DFT results

Compound; Symmetry; Case; Theory; Remark; Photon energy at which the absorption coefficient reaches 1 μm⁻¹ [eV]
Si4OCl4; P2/m; -; an independent-particle absorption spectrum (r2SCAN+D4, shifted to HSE06's gap); by direct transitions alone, 0.28 eV above the indirect gap; 2.37
Li3LaSb2; P-3m1; -; r2SCAN with independent particles and G0W0's gap, where absorption reaches 1 per μm; by direct transitions alone, 0.83 eV above the indirect gap; 1.22
Ca2TaN3; C2/m; gap: HSE06, wavelength: 589, thickness: 500; r2SCAN with independent particles and HSE06's gap, where absorption reaches 1 per μm; by direct transitions alone, 0.64 eV above the indirect gap; 2.42
Rb2OTe; Cmc2_1; -; r2SCAN with independent particles and HSE06's gap, where absorption reaches 1 per μm; by direct transitions alone, 0.07 eV above the indirect gap; 3.13
Ca(OH)F; P2_13; gap: HSE06, wavelength: 193, thickness: 500; r2SCAN with independent particles and HSE06's gap, where absorption reaches 1 per μm; -; 7.41
alpha-SnO; P4/nmm; -; r2SCAN with independent particles and HSE06's gap, where absorption reaches 1 per μm; by direct transitions alone, 2.11 eV above the indirect gap; 2.72
niobium oxide dibromide; C2; gap: HSE06, wavelength: 435, thickness: 500; r2SCAN+D4 with independent particles and HSE06's gap, where absorption reaches 1 per μm; by direct transitions alone, 0.31 eV above the indirect gap; 2.12
Sr2CuSbBr2; R3m; -; r2SCAN+rVV10 with independent particles and HSE06's gap, where absorption reaches 1 per μm; by direct transitions alone, 0.61 eV above the indirect gap; 2.07